DFT results

According to r2SCAN meta-GGA, Mn₂GaC (R3m, no. 160) has a nearest neighbours (Mn–C) of 1.97 Å and a nearest neighbours (Mn–Ga) of 2.66 Å.

At the r2SCAN meta-GGA level, Sb2O5 (Pbam) shows a nearest neighbours (Sb–O) of 1.90 Å.

At the r2SCAN+rVV10 level, CsCdAlCl₆ (P312, no. 149) shows a nearest neighbours (Al–Cl) of 2.34 Å, a nearest neighbours (Cd–Cl) of 2.62 Å and a nearest neighbours (Cs–Cl) of 3.42 Å.

According to r2SCAN meta-GGA, MgAl₅ (P6̄m2, no. 187) has a nearest neighbours (Al–Al) of 2.82 Å and a nearest neighbours (Mg–Mg) of 2.89 Å.

At the r2SCAN meta-GGA level, NaHg₂AcF₈ (P2/m, no. 10) shows a nearest neighbours (Hg–F) of 2.21 Å, a nearest neighbours (Na–F) of 2.27 Å and a nearest neighbours (Ac–F) of 2.47 Å.

At the r2SCAN+U level, NaPuO(AsO₄) (C2/c, no. 15) shows a nearest neighbours (As–O) of 1.69 Å, a nearest neighbours (Pu–O) of 2.10 Å and a nearest neighbours (Na–O) of 2.31 Å.

According to r2SCAN meta-GGA, La₃GdHf₄O₁₄ (R3̄m, no. 166) has a nearest neighbours (Hf–O) of 2.08 Å, a nearest neighbours (Gd–O) of 2.24 Å and a nearest neighbours (La–O) of 2.35 Å.

According to r2SCAN meta-GGA, Eu6CrSi2S14 (P3) has a nearest neighbours (Si–S) of 2.09 Å, a nearest neighbours (Cr–S) of 2.43 Å and a nearest neighbours (Eu–S) of 2.79 Å.

At the r2SCAN meta-GGA level, Hf₃Pd₄P₄ (Pm, no. 6) shows a nearest neighbours (Pd–P) of 2.38 Å and a nearest neighbours (Hf–P) of 2.55 Å.

At the r2SCAN meta-GGA level, Ta₂Cr₃Fe (R3̄m, no. 166) shows a nearest neighbours (Cr–Cr) of 2.40 Å, a nearest neighbours (Cr–Fe) of 2.47 Å and a nearest neighbours (Ta–Fe) of 2.82 Å.

According to r2SCAN+rVV10, C₅H₇Cl₄N₂Sb (P2₁/c, no. 14) has a nearest neighbours (N–H) of 1.01 Å, a nearest neighbours (C–H) of 1.08 Å, a nearest neighbours (C–N) of 1.33 Å, a nearest neighbours (H–Cl) of 2.26 Å and a nearest neighbours (Sb–Cl) of 2.40 Å.

At the r2SCAN meta-GGA level, Ca₈Mg₂Pd (C2/m, no. 12) shows a nearest neighbours (Ca–Pd) of 2.87 Å and a nearest neighbours (Ca–Mg) of 3.37 Å.

According to r2SCAN meta-GGA, Ba2Mg4Sn3Sb (P-4m2) has a nearest neighbours (Mg–Sn) of 2.80 Å, a nearest neighbours (Mg–Sb) of 2.93 Å and a nearest neighbours (Ba–Mg) of 3.78 Å.

According to r2SCAN+U+rVV10, In2V3Cl8 (C2/m) has a nearest neighbours (V–Cl) of 2.47 Å and a nearest neighbours (In–Cl) of 2.92 Å.

At the r2SCAN meta-GGA level, davidlloydite (Zn₃(AsO₄)₂·4H₂O) shows a nearest neighbours (H–O) of 0.98 Å, a nearest neighbours (As–O) of 1.68 Å and a nearest neighbours (Zn–O) of 1.94 Å.

According to r2SCAN meta-GGA, ScRhPdSn (F4̄3m, no. 216) has a nearest neighbours (Rh–Sn) of 2.80 Å and a nearest neighbours (Sc–Pd) of 2.80 Å.

According to r2SCAN+rVV10, Na₃YPu₂Se₆ (C2/m, no. 12) has a nearest neighbours (Y–Se) of 2.87 Å, a nearest neighbours (Pu–Se) of 2.92 Å and a nearest neighbours (Na–Se) of 3.00 Å.

According to r2SCAN meta-GGA, HfPdCu (I4mm, no. 107) has a nearest neighbours (Pd–Cu) of 2.76 Å and a nearest neighbours (Hf–Cu) of 2.77 Å.

At the r2SCAN meta-GGA level, FrRb₄F₅ (C2/m, no. 12) shows a nearest neighbours (Rb–F) of 2.76 Å and a nearest neighbours (Fr–F) of 2.98 Å.

According to r2SCAN meta-GGA, Cu3Se2 (R3m) has a nearest neighbours (Cu–Se) of 2.36 Å.

According to r2SCAN meta-GGA, Pd₁₄CuGa (Amm2, no. 38) has a nearest neighbours (Pd–Cu) of 2.65 Å, a nearest neighbours (Pd–Ga) of 2.65 Å and a nearest neighbours (Pd–Pd) of 2.72 Å.

According to r2SCAN meta-GGA, Sc₄Mg₃Sn (R3̄m, no. 166) has a nearest neighbours (Sc–Mg) of 3.01 Å and a nearest neighbours (Sc–Sn) of 3.07 Å.

At the r2SCAN meta-GGA level, CuZnP4O12 (C2/c) shows a nearest neighbours (P–O) of 1.47 Å, a nearest neighbours (Cu–O) of 1.96 Å and a nearest neighbours (Zn–O) of 1.98 Å.

According to r2SCAN meta-GGA, Sr3Pt8Sn (R3m) has a nearest neighbours (Pt–Pt) of 2.70 Å, a nearest neighbours (Pt–Sn) of 2.92 Å and a nearest neighbours (Sr–Pt) of 3.14 Å.

According to r2SCAN meta-GGA, CrGe₂ (Pnma, no. 62) has a nearest neighbours (Cr–Ge) of 2.52 Å.

At the r2SCAN meta-GGA level, Cs₂Al₂ZrMo₆O₂₄ (P1̄, no. 2) shows a nearest neighbours (Mo–O) of 1.71 Å, a nearest neighbours (Al–O) of 1.88 Å, a nearest neighbours (Zr–O) of 2.08 Å and a nearest neighbours (Cs–O) of 3.17 Å.

According to r2SCAN+rVV10, SrY₄Se₅ (R3̄m, no. 166) has a nearest neighbours (Y–Se) of 2.85 Å and a nearest neighbours (Sr–Se) of 3.04 Å.

At the r2SCAN+U+rVV10 level, In₂CrSnBr₆ (P1̄, no. 2) shows a nearest neighbours (Cr–Br) of 2.50 Å, a nearest neighbours (Sn–Br) of 2.74 Å and a nearest neighbours (In–Br) of 3.04 Å.

According to r2SCAN+rVV10, C₆H₁₁N₃O₆ (P1̄, no. 2) has a nearest neighbours (H–O) of 0.97 Å, a nearest neighbours (C–H) of 1.08 Å, a nearest neighbours (C–O) of 1.22 Å, a nearest neighbours (O–N) of 1.24 Å and a nearest neighbours (C–N) of 1.35 Å.

At the r2SCAN meta-GGA level, Hf₃CoCu₂Al₃ (P6̄2m, no. 189) shows a nearest neighbours (Cu–Al) of 2.48 Å, a nearest neighbours (Co–Al) of 2.53 Å and a nearest neighbours (Hf–Co) of 2.61 Å.

At the r2SCAN+U level, ZnNiGeO₄ (Cmcm, no. 63) shows a nearest neighbours (Ge–O) of 1.74 Å, a nearest neighbours (Zn–O) of 1.90 Å and a nearest neighbours (Ni–O) of 2.04 Å.

At the r2SCAN meta-GGA level, Fe2Rh4InAl (P4/mmm) shows a nearest neighbours (Fe–Rh) of 2.58 Å, a nearest neighbours (Rh–Al) of 2.58 Å and a nearest neighbours (Rh–In) of 2.70 Å.